Calculated properties

- gas-phase reaction TiCl2(NH2)2 → TiCl2(NH2) + NH2: r2SCAN-D4//PBE0-D3(BJ) (remark: not checked against measurements) bond dissociation enthalpy at 298 K 344.3 kJ/mol
- Si–N bond cleavage in the silicon nitride cluster model SiF3-N(SiH3)2 by two HF molecules in aqueous solution, 3 additional explicit water molecules, 1 M preassociated etchant, associative pathway: PBE0-D3(BJ)/SMD//B3LYP-D4 (remark: this method missed its lab check; the change with temperature is unreliable; ωB97M-V's Si-N barriers are far below those from measured etch rates) log10 of the Eyring rate per bond in s⁻¹ (80 °C, 1 mol/L of preassociated etchant) 4.7
- dried a-SiO2 slab with a free OH coverage of 1.4 nm⁻² and strained Si exposed at the surface, C atom (in C5HF6O2; bonded to 3 F and C; C-F 1.33 to 1.35 Å, C-C 1.52 Å) of reacted hexafluoroacetylacetone (enol) (split into C5HF6O2 (on Si) and H (on O)), θ = 0.69 nm⁻²: r2SCAN on r2SCAN+rVV10 geometries (remark: one small patch, and a learned potential made the glass; the surface is metastable, as it has a lower form; other products may be lower) Bader charge of C (ground state) 1.86 e, Bader charge of C (with the core hole, counting its charge) 0.87 e, adsorbate's gain of Bader electrons with the core hole (which overstates the charge transfer) 0.07
- CHCCCH2CHC* fragmentation step giving CCHCH2CC* + CH* on an Ir(111) slab: RPBE//rev-vdW-DF2 activation barrier from the adsorbed reactant 1.26 eV